Task: estimate the HSE06 ΔSCF on r2SCAN geometries result for the (Si_Hf–Al_Hf) defect complex in ordered Hf0.5Zr0.5O2 (#7) (polar orthorhombic phase, Hf and Zr in alternate (001) planes, charge -1, atom: Al with 6 O at 1.88 to 2.01 Å, part of the defect) (remark: such values missed their lab check, which had only other elements).
Answer: Al 2p core-level binding energy shift relative to substitutional Al on the Hf site in charge state -1 -0.17 eV

Q: What does HSE06 ΔSCF give for an Al atom (bonded to 4 O at 1.77 to 1.88 Å; 2.0 Å from the defect's centre; 2.8 Å into the amorphous Al2O3 from the interface at the Ga face (0001) of Al0.25Ga0.75N) at an O vacancy (charge +1; spin moment 1 μB; 3.0 Å into the amorphous Al2O3 from the interface at the Ga face (0001) of Al0.25Ga0.75N) in a stack of Al2O3 on Al0.25Ga0.75N(0001) (remark: atoms' shifts narrowly missed their lab check; one small model of the interface; the glass has partly ordered; the mean of any spin-split line; the frozen core made Al's shifts 12% off in test molecules)?
A: The Al 2p BE shift vs. the same atom without the defect is 0.13 eV.

Q: What does r2SCAN ΔSCF give for the (Zr_La–Al_La) defect complex in hexagonal lanthanum oxide (charge -1, atom: Al with 4 O at 1.77 to 1.83 Å, 1 Zr at 3.17 Å and 2 La at 3.23 Å, part of the defect) (remark: such values missed their lab check, which had only other elements)?
A: The Al 2p core-level binding energy shift relative to substitutional Al on the La site in charge state 0 is -0.24 eV, the Al 2p BE shift due to initial-state effects, relative to the Al-on-La defect at q = 0 is -0.13 eV and the core-hole screening contribution to the Al 2p binding-energy shift with respect to substitutional Al_La with charge 0 is -0.11 eV.

Task: estimate the HSE06 ΔSCF result for an Al atom (bonded to 4 O at 1.74 to 1.85 Å; 3.2 Å from the defect's centre; 1.0 Å into the amorphous Al2O3 from the interface) at an O vacancy with added H (charge +3; 0.4 Å into the amorphous InGaZnO4 from the interface) in a stack of amorphous Al2O3 on amorphous InGaZnO4 (remark: atoms' shifts narrowly missed their lab check; one small model of the interface; includes a wider rearrangement of the stack; an unsure alignment; atoms move off their sites; the passivant doesn't stay bonded at the defect; the frozen core made Al's shifts 12% off in test molecules).
Answer: Al 2p chemical shift from the average binding energy in the bulk-like region of the amorphous Al2O3 in the absence of the defect 1.50 eV

Task: estimate the PBEsol ΔSCF on HSE06 geometries result for an Al atom (bonded to 5 O at 1.76 to 2.22 Å; 2.4 Å from the defect's centre; 4.2 Å into the amorphous Al2O3 from the interface) at an O vacancy (charge +2; 3.0 Å into the amorphous Al2O3 from the interface) in a stack of a-ZrO2 on a-Al2O3 (remark: atoms' shifts narrowly missed their lab check; one small model of the interface; includes a wider rearrangement of the stack; the frozen core made Al's shifts 12% off in test molecules).
Answer: Al 2p BE shift vs. the same atom without the defect 0.80 eV, initial-state part of the defect-induced Al 2p BE shift (same atom, with vs. without the defect) 0.88 eV and Al 2p chemical shift due to final-state effects, relative to the same atom in the defect-free system -0.08 eV

Task: estimate the HSE06 ΔSCF on r2SCAN geometries result for a vacancy of O next to interstitial H in rhombohedral LaAlO3 (R-3c) (charge +1, atom: Al with 5 O at 1.83 to 1.88 Å, 2.0 Å from the defect) (remark: such values missed their lab check, which had only other elements; the H fills the vacancy).
Answer: Al 2p XPS chemical shift relative to the defect-free host 0.19 eV

Task: estimate the r2SCAN ΔSCF result for the (Zn_Ga–Al_Ga) defect complex in monoclinic gallium oxide (charge -1, on the Ga site with 6 O at 1.94 to 2.07 Å, atom: Al with 6 O at 1.84 to 2.03 Å, part of the defect) (remark: such values missed their lab check, which had only other elements).
Answer: Al 2p core-level binding energy shift relative to substitutional Al on the Ga site in charge state 0 -0.54 eV, Al 2p BE shift due to initial-state effects, relative to the Al-on-Ga defect at q = 0 -0.54 eV and core-hole screening contribution to the Al 2p binding-energy shift with respect to substitutional Al_Ga with charge 0 0.00 eV

Q: What does HSE06 ΔSCF give for an Al atom (bonded to 4 O at 1.74 to 1.80 Å; 2.5 Å from the defect's centre; 1.6 Å into the amorphous Al2O3 from the interface at the N face (000-1) of GaN) at an N vacancy (charge +3; 0.9 Å into the GaN from the interface at the N face (000-1) of GaN) in a stack of (0001) GaN capped with Al2O3 (remark: atoms' shifts narrowly missed their lab check; one small model of the interface; the glass has partly ordered; the frozen core made Al's shifts 12% off in test molecules)?
A: The Al 2p BE shift vs. the same atom without the defect is 1.37 eV.

Q: What does HSE06 ΔSCF on r2SCAN geometries give for the (Hf_Al–Hf_Al) defect complex in aluminum nitride (charge -2, atom: Al with 4 N at 1.76 to 1.90 Å, 3.4 Å from the defect) (remark: such values missed their lab check, which had only other elements)?
A: The Al 2p XPS chemical shift relative to the defect-free host is -1.55 eV.

Q: What does r2SCAN ΔSCF give for Al on Zr's site next to Y on Zr's site in monoclinic ZrO2 (P21/c) (charge -2, atom: Al with 6 O at 1.87 to 2.11 Å, part of the defect) (remark: such values missed their lab check, which had only other elements)?
A: The Al 2p core-level binding energy shift relative to substitutional Al on the Zr site in charge state -1 is -0.33 eV, the Al 2p BE shift due to initial-state effects, relative to the Al-on-Zr defect at q = -1 is -0.35 eV and the core-hole screening contribution to the Al 2p binding-energy shift with respect to substitutional Al_Zr with charge -1 is 0.02 eV.

Task: estimate the PBEsol ΔSCF on HSE06 geometries result for an Al atom (bonded to 1 H at 1.76 Å and 4 N at 1.93 to 1.98 Å; bonded to the added H; 5.8 Å into the Al0.25Ga0.75N from the interface at the metal face (0001) of Al0.25Ga0.75N) at interstitial H (charge -1; 5.1 Å into the Al0.25Ga0.75N from the interface at the metal face (0001) of Al0.25Ga0.75N) in a stack of Si3N4 on the polar faces of Al0.25Ga0.75N (remark: atoms' shifts narrowly missed their lab check; one small model of the interface; the frozen core made Al's shifts 12% off in test molecules).
Answer: ΔBE(Al 2p) vs. the interior average of defect-free Al0.25Ga0.75N -0.65 eV, Al 2p initial-state shift with respect to the average binding energy in the interior of the Al0.25Ga0.75N without the defect -0.53 eV and core-hole relaxation part of the Al 2p chemical shift with respect to the mean line inside the defect-free Al0.25Ga0.75N -0.12 eV

Q: What does r2SCAN ΔSCF on HSE06 geometries give for an Al atom (bonded to 1 H at 1.73 Å and 4 N at 1.93 to 1.97 Å; bonded to the added H; 4.0 Å into the Al0.25Ga0.75N from the interface at the N face (000-1) of Al0.25Ga0.75N) at interstitial H (charge -1; 4.5 Å into the Al0.25Ga0.75N from the interface at the N face (000-1) of Al0.25Ga0.75N) in a stack of SiO2/Al0.25Ga0.75N (polar faces) (remark: atoms' shifts narrowly missed their lab check; one small model of the interface; the frozen core made Al's shifts 12% off in test molecules)?
A: The Al 2p BE shift vs. the same atom without the defect is -0.68 eV.

Q: What does HSE06 ΔSCF on r2SCAN geometries give for the (V_O–Hf_Al) defect complex in corundum (alumina) (charge -3, atom: Al with 3 O at 1.93 to 2.35 Å and 1 Hf at 2.51 Å, 1.3 Å from the defect) (remark: such values missed their lab check, which had only other elements)?
A: The Al 2p XPS chemical shift relative to the defect-free host is -3.74 eV.

Q: What does PBEsol ΔSCF on r2SCAN geometries give for an Al atom (bonded to 8 Ti at 2.65 to 2.81 Å and 1 Y at 3.41 Å; bonded to the added Y; 0.3 Å into the electrode from the electrode's outer plane) at Y on Hf's site (2.9 Å into the monoclinic HfO2(001) from the electrode's outer plane) in a stack of metal-insulator-metal stack (monoclinic HfO2(001), Ti3AlC(001) electrodes) (remark: atoms' shifts narrowly missed their lab check; one small model of the interface; the stack's own moments are left out; the frozen core made Al's shifts 12% off in test molecules)?
A: The Al 2p BE shift vs. the same atom without the defect is -0.07 eV, the initial-state part of the defect-induced Al 2p BE shift (same atom, with vs. without the defect) is -0.06 eV and the Al 2p chemical shift due to final-state effects, relative to the same atom in the defect-free system is -0.01 eV.

Task: estimate the r2SCAN ΔSCF on HSE06 geometries result for an Al atom (bonded to 4 O at 1.73 to 1.85 Å; 2.5 Å from the defect's centre; 5.1 Å into the amorphous Al2O3 from the interface) at an O vacancy with added F (charge +1; 5.1 Å into the amorphous Al2O3 from the interface) in a stack of a-Al2O3 on a-In3GaZn2O8 (remark: atoms' shifts narrowly missed their lab check; one small model of the interface; the frozen core made Al's shifts 12% off in test molecules).
Answer: Al 2p chemical shift from the average binding energy in the bulk-like region of the amorphous Al2O3 in the absence of the defect 0.49 eV

Task: estimate the HSE06 ΔSCF result for an Al atom (bonded to 3 O at 1.72 to 1.82 Å and 1 N at 1.90 Å; bonded to the added N; 0.6 Å into the amorphous InGaZn4O7 from the interface) at an O vacancy with added N (charge -1; 0.9 Å into the amorphous InGaZn4O7 from the interface) in a stack of a-Al2O3 on a-InGaZn4O7 (remark: atoms' shifts narrowly missed their lab check; one small model of the interface; the frozen core made Al's shifts 12% off in test molecules; includes this model's interface dipole).
Answer: Al 2p chemical shift from the average binding energy in the bulk-like region of the amorphous Al2O3 in the absence of the defect -1.19 eV

Q: What does PBEsol ΔSCF on r2SCAN geometries give for the (V_Zn–Al_Zn) defect complex in cubic zinc sulfide (charge -1, atom: Al with 4 S at 2.21 to 2.30 Å, part of the defect) (remark: such values missed their lab check, which had only other elements)?
A: The Al 2p core-level binding energy shift relative to substitutional Al on the Zn site in charge state +1 is -0.88 eV.

Q: What does r2SCAN ΔSCF on HSE06 geometries give for an Al atom (bonded to 4 O at 1.73 to 1.80 Å; 3.3 Å from the defect's centre; 2.2 Å into the amorphous Al2O3 from the interface) at an O vacancy (charge 0; 1.2 Å into the amorphous Al2O3 from the interface) in a stack of a-Al2O3 on a-InGa3Zn2O8 (remark: atoms' shifts narrowly missed their lab check; one small model of the interface; includes a wider rearrangement of the stack; atoms move off their sites; the frozen core made Al's shifts 12% off in test molecules)?
A: The Al 2p BE shift vs. the same atom without the defect is 0.47 eV.

Task: estimate the PBEsol ΔSCF on HSE06 geometries result for an Al atom (bonded to 2 H at 1.75 to 1.87 Å and 4 O at 1.84 to 1.91 Å; bonded to the added H; 0.3 Å into the amorphous Al2O3 from the interface) at an O vacancy with added 2 H (charge 0; 1.3 Å into the amorphous Al2O3 from the interface) in a stack of a-Al2O3 on a-SiO2 (remark: atoms' shifts narrowly missed their lab check; one small model of the interface; the frozen core made Al's shifts 12% off in test molecules).
Answer: Al 2p chemical shift from the average binding energy in the bulk-like region of the amorphous Al2O3 in the absence of the defect -0.03 eV, aluminum 2p chemical shift excluding final-state screening, referred to the average photoemission line inside the amorphous Al2O3 film without the defect 0.15 eV and final-state contribution to the Al 2p core-level shift relative to the mean line inside defect-free amorphous Al2O3 -0.18 eV

Task: estimate the r2SCAN ΔSCF on HSE06 geometries result for an Al atom (bonded to 3 N at 1.88 to 1.90 Å; 1.9 Å from the defect's centre; 3.6 Å into the Al0.25Ga0.75N from the interface at the N face (000-1) of GaN) at an N vacancy (charge 0; spin moment 1 μB; 4.1 Å into the Al0.25Ga0.75N from the interface at the N face (000-1) of GaN) in a stack of fully strained Al0.25Ga0.75N epilayer on GaN(0001) (remark: atoms' shifts narrowly missed their lab check; one small model of the interface; the alloy is an ordered stand-in; the mean of any spin-split line; includes a move of the unpaired electrons, which photoemission may not show; the frozen core made Al's shifts 12% off in test molecules).
Answer: Al 2p BE shift vs. the same atom without the defect -0.01 eV

Q: What does r2SCAN ΔSCF give for the (V_Mg–Al_Mg) defect complex in magnesium oxide (charge -1, atom: Al with 6 O at 1.90 to 2.07 Å, part of the defect) (remark: such values missed their lab check, which had only other elements)?
A: The Al 2p core-level binding energy shift relative to substitutional Al on the Mg site in charge state +1 is -0.85 eV, the Al 2p BE shift due to initial-state effects, relative to the Al-on-Mg defect at q = +1 is -0.86 eV and the core-hole screening contribution to the Al 2p binding-energy shift with respect to substitutional Al_Mg with charge +1 is 0.01 eV.